SevenNet-l3i5 (machine-learned potential) gives the (110) cubic CuNiYMg surface (F$\bar{4}$3m) (9.2 Å thick layer) a specific surface energy of 0.70 J m-2. MACE-MPA-0 (machine-learned potential) gives the (101) tetragonal Pt$_2$Fe surface (I4/mmm) (13.2 Å thick layer) a specific surface energy of 2.04 J m-2. DFT (r2SCAN) gives the (10$\bar{1}$0) hexagonal Zn$_2$BeSTe$_2$ surface (P6$_3$mc) (10.4 Å thick layer) a specific surface energy of 0.24 J m-2. optB88-vdW predicts that the (100) tetragonal HfLa$_4$As$_5$ surface (I4) (14.1 Å thick layer) (remark: doubtful: it includes the strain energy of another functional's geometry) has a specific surface energy of 1.07 J m-2. PET-MAD-S 1.6 (machine-learned potential) gives the (110) orthorhombic PbCa$_3$H$_2$ surface (Cmcm) (13.9 Å thick layer) a specific surface energy of 0.80 J m-2. r2SCAN+rVV10 predicts that the (001) monoclinic Ni$_2$Co$_5$ surface (C2/m) (16.2 Å thick layer) (remark: doubtful: it includes the strain energy of another functional's geometry) has a specific surface energy of 3.01 J m-2. DFT (r2SCAN) predicts that the (10-10) surface of Sc6PdSi2 (P-62m) (6.3 Å film) has a specific surface energy of 1.26 J m-2. PET-OMat-S (machine-learned potential) predicts that the (110) surface of Fe4CoPd2Ni (P4mm) (9.4 Å film) has a specific surface energy of 2.00 J m-2.